{"compound": "Sn₆AuPt", "space_group": "C2/m, No. 12", "method": "r2SCAN meta-GGA", "5d orbital population per Pt atom (occupied states)": 9.0, "occupied Pt 5d band center relative to the Fermi level [eV]": -3.68, "5d orbital population per Au atom (occupied states)": 9.5, "occupied Au 5d band center relative to the Fermi level [eV]": -5.28, "5s orbital population per Sn atom (occupied states)": 1.6, "occupied Sn 5s band center relative to the Fermi level [eV]": -6.96}
{"compound": "ZrHgTlF₇", "space_group": "Cmcm, No. 63", "method": "r2SCAN meta-GGA", "4d orbital population per Zr atom (occupied states)": 1.5, "occupied Zr 4d band centre relative to the VBM [eV]": -3.32, "2p orbital population per F atom (occupied states)": 5.6, "occupied F 2p band centre relative to the VBM [eV]": -2.27}
{"compound": "Cs2Sc2PaS6", "space_group": "C2/m", "method": "r2SCAN+rVV10", "5p orbital population per Cs atom (occupied states)": 6.0, "occupied Cs 5p band centre relative to the VBM [eV]": -10.00, "3d orbital population per Sc atom (occupied states)": 1.6, "6d orbital population per Pa atom (occupied states)": 2.4, "5f orbital population per Pa atom (occupied states)": 1.8, "occupied Pa 5f band centre relative to the VBM [eV]": -1.41}
{"compound": "SnIrBaGe", "space_group": "P4/nmm, No. 129", "method": "r2SCAN meta-GGA", "5p orbital population per Ba atom (occupied states)": 6.0, "occupied Ba 5p band center relative to the Fermi level [eV]": -13.97, "5d orbital population per Ir atom (occupied states)": 8.1, "occupied Ir 5d band center relative to the Fermi level [eV]": -3.01, "5s orbital population per Sn atom (occupied states)": 1.5, "occupied Sn 5s band center relative to the Fermi level [eV]": -7.01}
{"compound": "C₁₅H₁₇BrN₂O₄", "space_group": "P2₁, No. 4", "method": "r2SCAN+rVV10", "2p orbital population per N atom (occupied states)": 3.7, "occupied N 2p band centre relative to the VBM [eV]": -5.07, "4p orbital population per Br atom (occupied states)": 5.1, "occupied Br 4p band centre relative to the VBM [eV]": -1.11}
{"compound": "ZnAuZrMg", "space_group": "F4̄3m, No. 216", "method": "r2SCAN meta-GGA", "4d orbital population per Zr atom (occupied states)": 3.7, "occupied Zr 4d band center relative to the Fermi level [eV]": -2.54, "5d orbital population per Au atom (occupied states)": 9.6, "occupied Au 5d band center relative to the Fermi level [eV]": -5.60, "3d orbital population per Zn atom (occupied states)": 10, "occupied Zn 3d band center relative to the Fermi level [eV]": -7.79}
{"compound": "InLa₄SbN", "space_group": "Cmcm, No. 63", "method": "r2SCAN+rVV10", "5d orbital population per La atom (occupied states)": 1.9, "occupied La 5d band center relative to the Fermi level [eV]": -2.05, "4f orbital population per La atom (occupied states)": 0.2, "occupied La 4f band center relative to the Fermi level [eV]": -1.92, "5s orbital population per In atom (occupied states)": 1.2, "occupied In 5s band center relative to the Fermi level [eV]": -5.29}
{"compound": "ZnNiSrGe₂", "space_group": "I4̄m2, No. 119", "method": "r2SCAN meta-GGA", "4p orbital population per Ge atom (occupied states)": 3.6, "occupied Ge 4p band center relative to the Fermi level [eV]": -2.92}
{"compound": "Sn₃AgSr₂", "space_group": "Fmmm, No. 69", "method": "r2SCAN meta-GGA", "4d orbital population per Ag atom (occupied states)": 9.8, "occupied Ag 4d band center relative to the Fermi level [eV]": -5.30, "5s orbital population per Sn atom (occupied states)": 1.5, "occupied Sn 5s band center relative to the Fermi level [eV]": -7.73, "5p orbital population per Sn atom (occupied states)": 3.4, "occupied Sn 5p band center relative to the Fermi level [eV]": -2.44}
{"compound": "Ga₄PdNiSc₂", "space_group": "Amm2, No. 38", "method": "r2SCAN meta-GGA", "4s orbital population per Ga atom (occupied states)": 1.1, "occupied Ga 4s band center relative to the Fermi level [eV]": -6.85, "4p orbital population per Ga atom (occupied states)": 2.4, "occupied Ga 4p band center relative to the Fermi level [eV]": -3.19}
{"compound": "In₂CuLa₆", "space_group": "P6̄2m, No. 189", "method": "r2SCAN meta-GGA", "5s orbital population per In atom (occupied states)": 1.2, "occupied In 5s band center relative to the Fermi level [eV]": -5.21, "5p orbital population per In atom (occupied states)": 2.1, "occupied In 5p band center relative to the Fermi level [eV]": -1.24}
{"compound": "Ag₂As₂O₇", "space_group": "C2/c, No. 15", "method": "r2SCAN meta-GGA", "2p orbital population per O atom (occupied states)": 5.0, "occupied O 2p band centre relative to the VBM [eV]": -3.37}
{"compound": "InHf₃P", "space_group": "Cmcm, No. 63", "method": "r2SCAN meta-GGA", "3p orbital population per P atom (occupied states)": 3.6, "occupied P 3p band center relative to the Fermi level [eV]": -4.49}
{"compound": "PaPdBr₆", "space_group": "C2/m, No. 12", "method": "r2SCAN+rVV10", "4d orbital population per Pd atom (occupied states)": 9.1, "occupied Pd 4d band centre relative to the VBM [eV]": -1.51, "6d orbital population per Pa atom (occupied states)": 2.6, "5f orbital population per Pa atom (occupied states)": 1.7, "occupied Pa 5f band centre relative to the VBM [eV]": -2.08, "4p orbital population per Br atom (occupied states)": 5.1}
{"compound": "Ni₂ZrY", "space_group": "P2₁/m, No. 11", "method": "r2SCAN meta-GGA", "4d orbital population per Y atom (occupied states)": 2.2, "occupied Y 4d band center relative to the Fermi level [eV]": -1.91, "4d orbital population per Zr atom (occupied states)": 3.2, "occupied Zr 4d band center relative to the Fermi level [eV]": -2.31, "3d orbital population per Ni atom (occupied states)": 8.8, "occupied Ni 3d band center relative to the Fermi level [eV]": -2.08}
{"compound": "CH₄O₂N₂", "space_group": "P2₁2₁2₁, No. 19", "method": "r2SCAN+rVV10", "2p orbital population per C atom (occupied states)": 1.5, "occupied C 2p band centre relative to the VBM [eV]": -5.42, "1s orbital population per H atom (occupied states)": 0.5, "occupied H 1s band centre relative to the VBM [eV]": -7.27, "2p orbital population per O atom (occupied states)": 4.8, "occupied O 2p band centre relative to the VBM [eV]": -2.50}
{"compound": "ScNaSi₂O₆", "space_group": "C2/c, No. 15", "method": "r2SCAN meta-GGA", "3d orbital population per Sc atom (occupied states)": 1.2, "occupied Sc 3d band centre relative to the VBM [eV]": -2.69, "3p orbital population per Si atom (occupied states)": 0.9, "occupied Si 3p band centre relative to the VBM [eV]": -4.19, "2p orbital population per O atom (occupied states)": 5.1, "occupied O 2p band centre relative to the VBM [eV]": -2.37}
{"compound": "GaBa₂Sb₂", "space_group": "Ibam, No. 72", "method": "r2SCAN+rVV10", "5p orbital population per Ba atom (occupied states)": 6.0, "occupied Ba 5p band center relative to the Fermi level [eV]": -14.28, "4s orbital population per Ga atom (occupied states)": 1.5, "occupied Ga 4s band center relative to the Fermi level [eV]": -6.20, "4p orbital population per Ga atom (occupied states)": 2.0, "5s orbital population per Sb atom (occupied states)": 1.7}
{"compound": "C8H16Br2CuN8O2", "space_group": "P21/c", "method": "r2SCAN+rVV10", "3d orbital population per Cu atom (occupied states)": 9.4, "occupied Cu 3d band centre relative to the VBM [eV]": -2.23, "2p orbital population per C atom (occupied states)": 2.7, "occupied C 2p band centre relative to the VBM [eV]": -5.67, "2p orbital population per O atom (occupied states)": 4.3, "occupied O 2p band centre relative to the VBM [eV]": -3.50}
{"compound": "SnHfO₄", "space_group": "Cmmm, No. 65", "method": "r2SCAN meta-GGA", "2p orbital population per O atom (occupied states)": 5.0, "occupied O 2p band centre relative to the VBM [eV]": -2.36}
{"compound": "TaMgCaN₃", "space_group": "P2₁/m, No. 11", "method": "r2SCAN meta-GGA", "5d orbital population per Ta atom (occupied states)": 2.7, "occupied Ta 5d band centre relative to the VBM [eV]": -3.48, "2p orbital population per N atom (occupied states)": 4.5, "occupied N 2p band centre relative to the VBM [eV]": -2.39}
{"compound": "Ba2Pd5P", "space_group": "I4mm", "method": "r2SCAN meta-GGA", "5p orbital population per Ba atom (occupied states)": 6.0, "occupied Ba 5p band center relative to the Fermi level [eV]": -13.44, "4d orbital population per Pd atom (occupied states)": 9.5, "occupied Pd 4d band center relative to the Fermi level [eV]": -2.68, "3p orbital population per P atom (occupied states)": 3.8, "occupied P 3p band center relative to the Fermi level [eV]": -3.97}
{"compound": "InIrRhZr", "space_group": "F4̄3m, No. 216", "method": "r2SCAN meta-GGA", "5s orbital population per In atom (occupied states)": 1.1, "occupied In 5s band center relative to the Fermi level [eV]": -7.11, "5p orbital population per In atom (occupied states)": 2.3, "occupied In 5p band center relative to the Fermi level [eV]": -3.96}
{"compound": "BaAu3Sb", "space_group": "Cmcm", "method": "r2SCAN+rVV10", "5p orbital population per Sb atom (occupied states)": 4.0, "occupied Sb 5p band center relative to the Fermi level [eV]": -3.08}
{"compound": "Pd₅Ca₂P₂", "space_group": "P4/mmm, No. 123", "method": "r2SCAN meta-GGA", "4d orbital population per Pd atom (occupied states)": 9.4, "occupied Pd 4d band center relative to the Fermi level [eV]": -3.08, "3p orbital population per P atom (occupied states)": 3.8, "occupied P 3p band center relative to the Fermi level [eV]": -4.61}
{"compound": "Ru₃Ni₃V₂", "space_group": "Pmmm, No. 47", "method": "r2SCAN meta-GGA", "3d orbital population per V atom (occupied states)": 3.9, "occupied V 3d band center relative to the Fermi level [eV]": -2.51, "3d orbital population per Ni atom (occupied states)": 8.7, "occupied Ni 3d band center relative to the Fermi level [eV]": -2.30, "4d orbital population per Ru atom (occupied states)": 7.3, "occupied Ru 4d band center relative to the Fermi level [eV]": -3.13}
{"compound": "Ca5YPt6", "space_group": "Cmmm", "method": "r2SCAN meta-GGA", "4d orbital population per Y atom (occupied states)": 2.1, "occupied Y 4d band center relative to the Fermi level [eV]": -3.17, "5d orbital population per Pt atom (occupied states)": 9.4, "occupied Pt 5d band center relative to the Fermi level [eV]": -2.82}
{"compound": "La4ZnAl3", "space_group": "P4/mmm", "method": "r2SCAN meta-GGA", "3p orbital population per Al atom (occupied states)": 1.9, "occupied Al 3p band center relative to the Fermi level [eV]": -1.39}
{"compound": "In₂AgSbTe₂", "space_group": "I4̄m2, No. 119", "method": "r2SCAN+rVV10", "4d orbital population per Ag atom (occupied states)": 9.9, "occupied Ag 4d band centre relative to the VBM [eV]": -3.93, "5s orbital population per In atom (occupied states)": 1.1, "occupied In 5s band centre relative to the VBM [eV]": -6.14, "5p orbital population per In atom (occupied states)": 1.8, "5s orbital population per Sb atom (occupied states)": 1.5}
{"compound": "tantalum pentoxide", "space_group": "P2/m, No. 10", "method": "r2SCAN meta-GGA", "5d orbital population per Ta atom (occupied states)": 2.3, "occupied Ta 5d band centre relative to the VBM [eV]": -4.26, "2p orbital population per O atom (occupied states)": 4.9, "occupied O 2p band centre relative to the VBM [eV]": -2.88}
{"compound": "Cu₂Ca", "space_group": "P6/mmm, No. 191", "method": "r2SCAN meta-GGA", "3d orbital population per Cu atom (occupied states)": 9.9, "occupied Cu 3d band center relative to the Fermi level [eV]": -3.01}
{"compound": "BiPbF₅", "space_group": "P1, No. 1", "method": "r2SCAN meta-GGA", "6s orbital population per Pb atom (occupied states)": 1.9, "occupied Pb 6s band centre relative to the VBM [eV]": -4.15, "6p orbital population per Pb atom (occupied states)": 0.7, "occupied Pb 6p band centre relative to the VBM [eV]": -3.12, "6s orbital population per Bi atom (occupied states)": 1.8, "occupied Bi 6s band centre relative to the VBM [eV]": -7.48}